At the DFT-r2SCAN level, CoSi2 in I4/mmm, tetragonal (at a pressure of 4 GPa) (remark: doubtful: it includes the strain energy of another functional's geometry) shows an enthalpy difference with respect to the P-3m1 structure of 30.89 meV atom⁻¹.